Calculated properties

rev-vdW-DF2 run on the reaction CH3OH* → CH3* + OH* on Rh(111) precovered with 1.9 (EtCp) per nm², 1.57 nm² cell (remark: this method missed its lab check on clean surfaces' barriers; it binds differently on the clean surface; the clean surface's cell may differ in width) finished: E_TS(covered) − E_TS(clean), both relative to the gas phase = 0.31 eV
optB88-vdW//rev-vdW-DF2 run on reaction Co(iPr-amd)2* → Co(CH3CH(CH3)NC(CH2)NCH(CH3)CH3)(iPr-amd)* + H* on Si-terminated CoSi2(111) precovered with 6.1 H per nm², 1.49 nm² cell, iPr-amd: N,N'-diisopropylacetamidinate (remark: the same calculation in rev-vdW-DF2 missed its lab check on clean surfaces' barriers; the clean surface was searched harder than the layer) finished: E_TS(covered) − E_TS(clean), both relative to the gas phase = 0.58 eV
r2SCAN+rVV10//rev-vdW-DF2 run on reaction Ru(cod)(CO)3* → Ru(cod)(CO)2* + CO* on Ru(0001) precovered with 10.1 H per nm², 1.59 nm² cell, cod: 1,5-cyclooctadiene (remark: the same calculation in rev-vdW-DF2 missed its lab check on clean surfaces' barriers; the search may have missed a lower arrangement of the layer; the clean surface's value is doubtful) finished: E_TS(covered) − E_TS(clean), both relative to the gas phase = 0.72 eV
rev-vdW-DF2 run on the reaction HCOOH* → CHOH* + O* on Ir(111) precovered with 1.9 (MeCp) per nm², 1.61 nm² cell (remark: this method missed its lab check on clean surfaces' barriers; the clean surface's cell may differ in width) finished: E_TS(covered) − E_TS(clean), both relative to the gas phase = -0.05 eV
RPBE//rev-vdW-DF2 run on the reaction MoF6* → MoF5* + F* on Si-terminated tetragonal MoSi2(112) precovered with 3.2 N(CH3)2 per nm², 1.24 nm² cell (remark: the saddle is mainly another motion than the bond's breaking; the clean surface's value is doubtful; it binds differently on the clean surface) finished: E_TS(covered) − E_TS(clean), both relative to the gas phase = 0.86 eV
rev-vdW-DF2 run on the reaction SiH2I2* → SiHI2* + H* on Si-terminated PtSi(011) (axes b < a < c) precovered with 15.8 Si per nm², 1.58 nm² cell (remark: this method missed its lab check on clean surfaces' barriers; the search may have missed a lower arrangement of the layer; it binds differently on the clean surface) finished: E_TS(covered) − E_TS(clean), both relative to the gas phase = 0.10 eV
RPBE//rev-vdW-DF2 run on reaction NiCp(NO)* → Ni(NO)* + (Cp)* on Ni/Si-terminated NiSi(111) precovered with 1.9 (Cp) per nm², slab cell with a surface area of 1.54 nm² (remark: the surface itself rearranges; only an estimate, as no saddle converged; the clean surface's cell may differ in width) finished: E_TS(covered) − E_TS(clean), both relative to the gas phase = 0.26 eV
optB88-vdW//rev-vdW-DF2 run on reaction Ti(CH3)Cl3* → TiCl3* + CH3* on Si-terminated C54-TiSi2(111) precovered with 5.9 I per nm², slab cell with a surface area of 1.36 nm² (remark: the same calculation in rev-vdW-DF2 missed its lab check on clean surfaces' barriers; the layer has a lower arrangement that the search missed; only an estimate, as no saddle converged; it binds differently on the clean surface) finished: E_TS(covered) − E_TS(clean), both relative to the gas phase = 0.82 eV
optB88-vdW//rev-vdW-DF2 run on reaction Mo(CH2CHCH2)Cp(CO)2* → Mo(CH2CCH2)Cp(CO)2* + H* on Mo(321) precovered with 10.8 H per nm², slab cell with a surface area of 1.67 nm² (remark: the same calculation in rev-vdW-DF2 missed its lab check on clean surfaces' barriers; the barrier may be too low, as DFT didn't follow the whole path; the clean surface was searched harder than the layer; the top lies below the separated reactants or products) finished: E_TS(covered) − E_TS(clean), both relative to the gas phase = 2.26 eV
rev-vdW-DF2 run on reaction TiF4* + Al* → TiF3* + AlF* on Al-terminated γ-TiAl(110) precovered with 17.5 Al per nm², slab cell with a surface area of 1.37 nm² (remark: this method missed its lab check on clean surfaces' barriers; the clean surface's value is doubtful; the barrier may be too low, as DFT didn't follow the whole path) finished: E_TS(covered) − E_TS(clean), both relative to the gas phase = 1.23 eV
r2SCAN+rVV10//rev-vdW-DF2 run on reaction Co(tmeda)Cl2* → Co(CH3N(CH2)CH2CH2N(CH3)CH3)Cl2* + H* on Co/Si-terminated CoSi(100) precovered with 14.1 Si per nm², 1.56 nm² cell, tmeda: tetramethylethylenediamine (remark: the same calculation in rev-vdW-DF2 missed its lab check on clean surfaces' barriers; the surface itself rearranges; the energy of spin polarization is rev-vdW-DF2's; the clean surface was searched harder than the layer; the slab's lower magnetic state isn't used; it binds differently on the clean surface) finished: E_TS(covered) − E_TS(clean), both relative to the gas phase = 2.17 eV
optB88-vdW//rev-vdW-DF2 run on the reaction Cu(hfac)(cod)* → Cu(hfac)* + cod* on Al-terminated θ-CuAl2(001) precovered with 3.8 C2H5 per nm², 1.83 nm² cell, cod: 1,5-cyclooctadiene, hfac: hexafluoroacetylacetonate (remark: the same calculation in rev-vdW-DF2 missed its lab check on clean surfaces' barriers; the surface itself rearranges; the layer rearranges into a higher form than its reference, and a lower one may exist; it binds differently on the clean surface; further bonds break past the saddle) finished: E_TS(covered) − E_TS(clean), both relative to the gas phase = 0.36 eV
RPBE//rev-vdW-DF2 run on the reaction Si3H8* + F* → SiH3SiH2SiH2* + HF* on Si-terminated NbSi2(10-12) precovered with 16.3 F per nm², 1.53 nm² cell (remark: the layer has a lower arrangement that the search missed; the surface itself rearranges; the layer rearranges into a lower form than its reference; may include a further rebuilding of the surface; it binds differently on the clean surface; the clean surface's value is doubtful) finished: E_TS(covered) − E_TS(clean), both relative to the gas phase = 1.52 eV
r2SCAN+rVV10//rev-vdW-DF2 run on decomposition of Al(CH3)3* to Al(CH3)2* + CH3* on Cl-covered Al/Rh-terminated RhAl(110) at 5.9 Cl/nm², slab cell with a surface area of 1.01 nm² (remark: the same calculation in rev-vdW-DF2 missed its lab check on clean surfaces' barriers; the layer rearranges into a higher form than its reference, and a lower one may exist; the clean surface's value is doubtful) finished: E_TS(covered) − E_TS(clean), both relative to the gas phase = 0.93 eV
rev-vdW-DF2 run on the reaction SiH2I2* → SiH2I* + I* on Si-terminated IrSi(011) (axes b < a < c) precovered with 7.6 Si per nm², 1.57 nm² cell (remark: this method missed its lab check on clean surfaces' barriers; DFT didn't follow the whole path; it binds differently on the clean surface; the clean surface's value is doubtful) finished: E_TS(covered) − E_TS(clean), both relative to the gas phase = 0.01 eV
r2SCAN+rVV10//rev-vdW-DF2 run on reaction NiCp(NO)* → Ni(NO)* + (Cp)* on Al/Ni-terminated NiAl(110) precovered with 22.4 Ni per nm², slab cell with a surface area of 0.94 nm² (remark: the same calculation in rev-vdW-DF2 missed its lab check on clean surfaces' barriers; the surface itself rearranges; may include the slab's own magnetism; the layer rearranges into a higher form than its reference, and a lower one may exist; the clean surface was searched harder than the layer; only an estimate, as no saddle converged; it binds differently on the clean surface) finished: E_TS(covered) − E_TS(clean), both relative to the gas phase = -2.56 eV